Simulation summary

Crystal, System, Theory, Remark, Stable charge with the Fermi level at the VBM of Si [e], Stable charge with the Fermi level at the CBM of Si [e]
In on Si's site near the interface of SiO2 on Si(001), "z = 3.6 Å into Si, with z = 0 at interface 1", DFT-HSE06, one site in one model; shallow levels aren't counted, 0.00, -1